At the r2SCAN level, LaOsIrB2 in Fdd2, no. 43 shows a bulk modulus of 198 GPa.
According to r2SCAN+rVV10, CsNa2TaSe4 in I-42m, no. 121 has a bulk modulus of 21 GPa.
According to r2SCAN+rVV10, K2NiC2 in P-3m1, no. 164 has a bulk modulus of 41 GPa.
At the r2SCAN+rVV10 level, Tl2PbHgF6 in R3, no. 146 shows a bulk modulus of 38 GPa.
At the r2SCAN level, Heusler Pd2HfAl shows a bulk modulus of 169 GPa.
According to PBE, GdMgPd in P-62m, no. 189 has a bulk modulus of 66 GPa.
At the r2SCAN+rVV10 level, TlGa2F9 in P321, no. 150 shows a bulk modulus of 49 GPa.
According to r2SCAN+U, Cu4CrBr6Cl in F-43m, no. 216 has a bulk modulus of 40 GPa.